Computed values

Calculations on the (10-10) surface of SrPdIn [P-62m] (6.5 Å film) with r²SCAN (remark: doubtful) yield a density of states within about 0.2 eV of the Fermi level of 0.396 states/eV per atom.
With HSEsol, we obtain for TiNb₄Mo₅ [No. 123] a density of states within about 0.2 eV of the Fermi level of 0.738 states/eV per atom.
Calculations on a (001)-oriented surface of Ti₂ZnN [No. 63] (6.2-Å-thick slab) with r²SCAN yield a density of states within about 0.2 eV of the Fermi level of 0.675 states/eV per atom.
With AM05, we obtain for a (11-20)-oriented surface of Pt₃Cu [No. 166] (4.1-Å-thick slab) a density of states within about 0.2 eV of the Fermi level of 2.006 states/eV per atom.
Calculations on a (101)-oriented surface of Cr₃B₂ [No. 127] (8.9-Å-thick slab) with PBEsol (remark: doubtful: the cells may be in different spin or electronic states, so their differences needn't come from the stated change) yield a density of states within about 0.2 eV of the Fermi level of 0.875 states/eV per atom.
Calculations on TaCrGe [No. 189] with HSE06 yield a density of states within about 0.2 eV of the Fermi level of 0.421 states/eV per atom.
With v2-sregTM, we obtain for La₂InGa [No. 225] a density of states within about 0.2 eV of the Fermi level of 0.541 states/eV per atom and a mean Fermi velocity of 3.587 10⁵ m/s.
Calculations on a (110)-oriented surface of YAgCu [No. 107] (12.5-Å-thick slab) with PBEsol yield a density of states within about 0.2 eV of the Fermi level of 0.579 states/eV per atom.
With LDA, we obtain for a (100) thin film of BaRuZnP (around 8 Å in thickness, indices relative to the ordered structure's axes) a density of states within about 0.2 eV of the Fermi level of 0.554 states/eV per atom.
Calculations on Ta₂VW₃ [No. 123] with mBEEF yield a density of states within about 0.2 eV of the Fermi level of 0.762 states/eV per atom.
With r²SCAN, we obtain for a (110)-oriented surface of Rh₂ZnGe [No. 225] (10.6-Å-thick slab) a density of states within about 0.2 eV of the Fermi level of 0.358 states/eV per atom.
Calculations on a (001)-oriented surface of EuIrSn₂ [No. 63] (15.0-Å-thick slab) with r²SCAN yield a density of states within about 0.2 eV of the Fermi level of 0.898 states/eV per atom, a spin polarisation near the Fermi level of 51.37 % and a largest spin moment on one atom of 6.853 μB.